With DFT-r2SCAN, we obtain for a neutral vacant aluminum site in Sc₃In₂Al [P4/mmm] (supercell of 24 atoms) a mean outward relaxation of the nearest neighbours around the defect of -0.031 angstrom and a largest atomic shift in the host crystal of 0.101 angstrom.